Calculated properties

## perfect crystal of bcc Mo, (112) planes pulled apart along their normal at 0 K, in-plane lattice constrained, no shear, smallest repeat cell with slip ruled out, positive for tension
PBEsol results
stress along the loading direction at 34.5% strain: 45.5 GPa
stress along the loading direction at 35.25% strain: 45.5 GPa
stress along the loading direction at 36% strain: 45.4 GPa
stress along the loading direction at 39% strain: 45.2 GPa
stress along the loading direction at 42% strain: 44.7 GPa